{"formula": "Sn6SiO8", "sg": "F-43m, No. 216", "xc": "r²SCAN", "electrons per atom (filled shells, Sn 5s)": 1.6, "band centre from the valence band top (filled shells, Sn 5s) [eV]": -4.64, "electrons per atom (filled shells, Sn 5p)": 1.2, "band centre from the valence band top (filled shells, Sn 5p) [eV]": -3.48, "electrons per atom (filled shells, Si 3p)": 0.9, "band centre from the valence band top (filled shells, Si 3p) [eV]": -5.67}
{"formula": "Ca2Pd3AuSb4", "sg": "P-4m2, No. 115", "xc": "r²SCAN", "unscreened plasma energy of free electrons [eV]": 4.00, "least unscreened plasma energy over polarisations [eV]": 3.49, "lowest plasmon [eV]": 13.25, "plasmonic quality −ε1/ε2 at 633 nm": 0.37, "sunlight absorbed by an opaque piece [%]": 42, "daylight through a 10 nm film [%]": 47}
{"formula": "Na3Np2ZrS6", "sg": "C2/m", "xc": "r²SCAN", "energy of formation [eV/atom]": -1.84}
{"formula": "ditantalum carbide", "sg": "Pnma, No. 62", "xc": "r²SCAN", "permittivity at 633 nm (ε1)": 5.6, "permittivity at 633 nm (ε2)": 23}
{"formula": "La3MnAl3Ge2", "sg": "P-62m, No. 189", "xc": "r²SCAN", "electrons per atom (filled shells, Al 3p)": 2.1, "band centre from the Fermi level (filled shells, Al 3p) [eV]": -2.71, "electrons per atom (filled shells, Ge 4s)": 1.3, "band centre from the Fermi level (filled shells, Ge 4s) [eV]": -8.33, "electrons per atom (filled shells, Ge 4p)": 2.9, "band centre from the Fermi level (filled shells, Ge 4p) [eV]": -2.21}
{"formula": "Mn2CoRu", "sg": "P4/mmm, No. 123", "xc": "r²SCAN", "interband ε2 (0.5 eV)": 74, "interband ε2 (0.75 eV)": 50, "interband ε2 (1 eV)": 51, "interband ε2 (1.25 eV)": 45, "interband ε2 (1.5 eV)": 29, "interband ε2 (2 eV)": 24}
{"formula": "Co3Ga2Al", "sg": "P4/mmm, No. 123", "xc": "r²SCAN", "colour CIELAB (L*)": 74, "colour CIELAB (a*)": 1, "colour CIELAB (b*)": 5, "colour CIELAB (C*)": 5}
{"formula": "TaSb3S8", "sg": "R-3m, No. 166", "xc": "r²SCAN+rVV10", "mean Bader basin volume (Ta) [Å³]": 12.3, "mean Bader basin volume (Sb) [Å³]": 17.4, "mean Bader basin volume (S) [Å³]": 27.3}
{"formula": "TiV2Fe3", "sg": "P4/mmm, No. 123", "xc": "r²SCAN", "calculated band gap [eV]": 0.00}
{"formula": "Cr4Ge2CN", "sg": "P-3m1, No. 164", "xc": "r²SCAN", "nearest neighbours (Cr–C) [Å]": 2.02, "nearest neighbours (Cr–N) [Å]": 2.03, "nearest neighbours (Cr–Ge) [Å]": 2.61}
{"formula": "Y7Sn3C2", "sg": "I4/mmm", "xc": "r²SCAN", "mean interband ε2 from 800 to 2500 nm": 16}
{"formula": "Ti6Ir5Zn", "sg": "C2/m", "xc": "r²SCAN", "mean interband ε2 from 800 to 2500 nm": 36}
{"formula": "ZrFe2P2", "sg": "I4/mmm, No. 139", "xc": "r²SCAN", "nearest neighbours (Fe–P) [Å]": 2.17, "nearest neighbours (Zr–P) [Å]": 2.87}
{"formula": "ScNiBN", "sg": "P4/nmm, No. 129", "xc": "r²SCAN", "colour CIELAB (L*)": 64, "colour CIELAB (a*)": -1, "colour CIELAB (b*)": -4, "colour CIELAB (C*)": 4}
{"formula": "GdPdSb", "sg": "P6_3mc, No. 186", "xc": "r²SCAN", "calculated band gap with spin-orbit coupling [eV]": 0.00}
{"formula": "GdYCF2", "sg": "P3m1, No. 156", "xc": "r²SCAN", "net moment [μB/atom]": 0.00}